DFT results

At the PBEsol ΔSCF on r2SCAN+rVV10 geometries level, a C atom (in C4F5; bonded to 2 C and F) of reacted hexafluorobutadiene (split into C4F5 (on O) and F (on Hf)) on aminated monoclinic HfO2(001) slab with 3.8 NH2 and 3.8 OH per nm², both in bridge sites (coverage 0.95 per nm²) (remark: not checked against measurements; the surface is metastable, as it has a lower form; other products may be lower) shows a ΔEB(C 1s) relative to C(2 C, F) in gaseous C4F6 of -2.34 eV. According to PBEsol ΔSCF on r2SCAN+rVV10 geometries, a C atom (bonded to 3 H and N) of intact adsorbed MeNH2 on Ru(0001)-(2×2) with 0.25 ML of O in hcp sites (coverage 0.99 per nm²) (remark: not checked against measurements) has a core-level C 1s binding-energy shift (relative to C bonded to 3 H and N in gaseous MeNH2, after adding the adsorbate-free surface's work function) of -0.75 eV. At the PBEsol ΔSCF on r2SCAN+rVV10 geometries level, a C atom (bonded to 3 H and Si; one of 2 alike) of intact adsorbed SiMe2(NMe2)2 on beta-Si3N4 (0001) (clean surface) (coverage 0.67 per nm²) (remark: not checked against measurements; the surface is metastable, as it has a lower form; at best metastable, as a reacted form is lower) shows a C 1s core-level shift with respect to C bound to 3 H and Si in gaseous bis(dimethylamino)dimethylsilane of 0.72 eV. At the PBEsol ΔSCF on r2SCAN+rVV10 geometries level, a C atom (in C4H12NOSi; bonded to 3 H and N; one of 2 alike) of the adsorbed product of the step O-SiMe2(NMe2)* + N2O → O-SiMe(NMe2)(OMe)* + N2 (earlier: SiMe2(NMe2)2 binds at O-H and loses NMe2 as HNMe2) on SiO2(101) (α-cristobalite, single SiOH: 4.9 nm⁻²) (coverage 0.61 per nm²) (remark: not checked against measurements; the product may have lower forms) shows a C 1s core-level shift with respect to C bound to 3 H and N in gaseous bis(dimethylamino)dimethylsilane of 0.30 eV. According to r2SCAN ΔSCF on r2SCAN+rVV10 geometries, a C atom (bonded to 3 H and C) of intact adsorbed EtOH on hydroxylated α-Al2O3(0001), with 5.1 terminal OH and 5.1 bridging OH per nm² (coverage 0.73 per nm²) (remark: not checked against measurements; a bond of the surface opens) has a C 1s CLS vs. C bonded to 3 H and C in gas-phase ethanol of 0.63 eV, an initial-state part of the C 1s shift (relative to C bonded to 3 H and C in gaseous EtOH) of 1.72 eV and a final-state (screening) part of the C 1s shift (relative to C bonded to 3 H and C in gaseous EtOH) of -1.09 eV. According to r2SCAN ΔSCF on r2SCAN+rVV10 geometries, a C atom (in CH3; bonded to 3 H, and to 3 W of the surface) of the adsorbed product of the step AlMe2(OiPr) → AlMe(OiPr)* + Me* on clean W(110) (coverage 0.88 per nm²) (remark: not checked against measurements; the product may have lower forms) has a C 1s core-level shift vs. C bonded to 3 H and Al in gaseous AlMe2(OiPr) (adsorbate-free surface work function added) of -0.18 eV, an initial-state part of the C 1s shift (relative to C bonded to 3 H and Al in gaseous AlMe2(OiPr), after adding the adsorbate-free surface's work function) of 3.05 eV and a final-state (screening) part of the C 1s shift (relative to C bonded to 3 H and Al in gaseous AlMe2(OiPr), after adding the adsorbate-free surface's work function) of -3.23 eV. According to r2SCAN ΔSCF on HSE06 geometries, a C atom (bonded to 1 H at 1.09 Å and 3 Si at 1.86 to 1.87 Å; bonded to the added H; 3.9 Å into the 4H-SiC from the interface at the Si face (0001) of 4H-SiC) at a Si vacancy with added 3 H (charge -1; 3.4 Å into the 4H-SiC from the interface at the Si face (0001) of 4H-SiC) in a stack of 4H-SiC with SiO2 films on its polar faces (remark: atoms' shifts narrowly missed their lab check; one small model of the interface) has a C 1s chemical shift relative to the same atom in the absence of the defect of -0.46 eV. At the HSE06 ΔSCF on r2SCAN+rVV10 geometries level, a C atom (bonded to 3 H and Al; C-Al 1.97 Å) of intact adsorbed AlMe2Cl on hydroxylated monoclinic ZrO2(-111), with 4.5 bridging OH per nm² (coverage 0.75 per nm²) (remark: not checked against measurements; partly dissociated, with a bond stretched by over 18%; a bond of the surface opens) shows a C 1s binding energy shift relative to C bonded to 3 H and Al in gas-phase AlMe2Cl of -2.10 eV.